Simulation summary

CoNi2Sn6 (space group I4/mmm) / DFT-PBE / density of states within about 0.2 eV of the Fermi level: 0.433 states/eV per atom / shear modulus (Hill average): 32.31 GPa / Young's modulus (Hill average): 85.28 GPa / elastic constant C11: 119.4 GPa / elastic constant C12: 67.15 GPa / elastic constant C13: 50.30 GPa
TiNbRu₄Al₂ (space group R-3m, No. 166), (0001) in-plane biaxial strain of +1%, no out-of-plane cell relaxation / DFT (LDA) / density of states within about 0.2 eV of the Fermi level: 0.562 states/eV per atom
Fe₄SeTe₃ (space group P4mm, No. 99), uniaxial [100] strain of -3% / PBE+D3(BJ) / density of states within about 0.2 eV of the Fermi level: 0.654 states/eV per atom / spin polarisation near the Fermi level: 18.54 % / largest spin moment on one atom: 2.056 μB / energy relative to the unstrained cell: 3.155 meV/atom / uniaxial stress, positive in tension: -1.666 GPa
HgGaTe₂ (space group P-6m2, No. 187) / vdW-DF / density of states within about 0.2 eV of the Fermi level: 0.120 states/eV per atom
Ga₂MnSi (space group Fm-3m, No. 225) / DFT (LDA) (remark: not the ground state) / density of states within about 0.2 eV of the Fermi level: 0.974 states/eV per atom / mean Fermi velocity: 3.270 10⁵ m/s / spin polarisation near the Fermi level: -62.56 % / largest spin moment on one atom: 2.891 μB
cubic LaCoO3 (space group Pm-3m) / AM05 / density of states within about 0.2 eV of the Fermi level: 0.861 states/eV per atom / spin polarisation near the Fermi level: -80.20 %
Al3Ge (space group P63/mmc) / DFT-PBEsol / density of states within about 0.2 eV of the Fermi level: 0.464 states/eV per atom
PtPdGeSi (space group Pmc2₁, No. 26) / DFT-PBEsol / density of states within about 0.2 eV of the Fermi level: 0.244 states/eV per atom
RbN2 (space group I4/mmm), +1.5% biaxial strain in the (100) plane / DFT (LDA) / density of states within about 0.2 eV of the Fermi level: 0.580 states/eV per atom / mean Fermi velocity: 3.700 10⁵ m/s / energy relative to the unstrained cell: 1.477 meV/atom / mean in-plane stress, positive in tension: 0.790 GPa
MoReSe₄, sheet / DFT (r2SCAN) / density of states within about 0.2 eV of the Fermi level: 0.457 states/eV per atom
Ti₄PtZn (space group C2/m, No. 12), at the lattice parameters of Zr₄PtZn / PBE+rVV10L / density of states within about 0.2 eV of the Fermi level: 0.942 states/eV per atom
WRhCo2 (space group P4/mmm) / DFT (r2SCAN) / density of states within about 0.2 eV of the Fermi level: 0.463 states/eV per atom / mean Fermi velocity: 3.260 10⁵ m/s / spin polarisation near the Fermi level: 0.74 % / largest spin moment on one atom: 0.751 μB
TaNbCN (space group P3m1, No. 156), biaxially strained by -2.4% in the (0001) plane / optB88-vdW / density of states within about 0.2 eV of the Fermi level: 0.545 states/eV per atom
zinc-blende GaBi, pressurized to 4 GPa / rSCAN (remark: doubtful) / density of states within about 0.2 eV of the Fermi level: 0.042 states/eV per atom
Nb (space group Im-3m) / DFT (r2SCAN) / density of states within about 0.2 eV of the Fermi level: 1.448 states/eV per atom / mean Fermi velocity: 5.836 10⁵ m/s
orthorhombic CrB, uniaxial [010] strain of -2% / r2SCAN+rVV10 / density of states within about 0.2 eV of the Fermi level: 0.605 states/eV per atom / mean Fermi velocity: 3.625 10⁵ m/s / energy relative to the unstrained cell: 6.236 meV/atom / uniaxial stress, positive in tension: -12.39 GPa